triclinic V₂Si₂O₇ (P1̄)
functional: r2SCAN+U
phonon mean free path at 50% cumulative lattice thermal conductivity at room temperature (BTE, r2SCAN+U): 25.7 nm
four-phonon contribution to the total scattering rate of heat-carrying phonons at room temperature (BTE, r2SCAN+U): 14.1 %